- ordered In0.5Al0.25Ga0.25P0.5Sb0.5 [Cm]: DFT-LDA mixing energy relative to InAlPSb and InGaPSb in the Cm structure -6.757 meV atom⁻¹